{"formula": "BTe", "sg": "No. 166", "xc": "vdW-DF-cx", "energy of formation [eV/atom]": 0.17}
{"formula": "TlGa₂₅SbAs₂₅", "sg": "No. 1", "xc": "r2SCANh", "calculated band gap [eV]": 1.31}
{"formula": "ThSiSeS₃", "sg": "No. 5", "xc": "r²SCAN", "shear modulus [GPa]": 26, "Young's modulus [GPa]": 66}
{"formula": "BiCu6Mg4SbO12", "sg": "P-31m", "xc": "HSE", "calculated band gap [eV]": 1.20}
{"formula": "Cu₄Pd₁₂S₇ (copper palladium sulfide)", "sg": "No. 217", "case": "(1 1 0) face", "xc": "r²SCAN", "remark": "on the CuPd2 side of (110), with the saddle 0.64 eV below the gas", "barrier to splitting gaseous H2 in r2SCAN [eV]": 0}
{"formula": "Li4Sc3Zr7Ir8Cu3Sn6Sb4", "sg": "Cm", "case": "(001) surface", "xc": "r²SCAN", "remark": "may be polar", "surface energy [J/m2]": 1.59}
{"formula": "Mg2Hf4TiNbN8", "sg": "I4/mmm", "xc": "r²SCAN", "bulk modulus [GPa]": 263}
{"formula": "CrB-type nickel monoboride(1 3 0) surface", "case": "ISPIN = 1", "xc": "RPBE", "work function [eV]": 5.11}